r2SCAN meta-GGA gives the 119Sn Mössbauer spectrum of CaNi6Sn6 (Immm) a site-averaged isomer shift δIS (CaSnO3 or SnO2 reference) of 1.75 mm/s.
r2SCAN+rVV10 predicts that CsMgSbTe3 (Cmc21) has a Cs-site Vzz of 4.06 ×10²¹ V/m², an electric field gradient asymmetry η at the cesium nucleus of 0.17, an absolute value of the nuclear quadrupole coupling constant of cesium of 0.337 MHz, a position of the highest-frequency peak in the cesium NQR spectrum of 0.072 MHz, a Mg-site Vzz of -0.67 ×10²¹ V/m² and an electric field gradient asymmetry η at the magnesium nucleus of 0.29.